Task: estimate the DFT (r2SCAN) result for Zr2VPd [P4/mmm].
Answer: interband imaginary permittivity ε″ at 3 eV 17 and interband imaginary permittivity ε″ at 5 eV 9.6